First-principles data

Compound & Space group & Functional & Result \\
\hline
NpYCl$_6$ & C2, monoclinic & hybrid DFT (HSE06) & calculated minimum direct energy gap 3.62 eV \\
RbAgPuS3 & P21/m & r2SCAN+rVV10 & spontaneous magnetization 0.29 T \\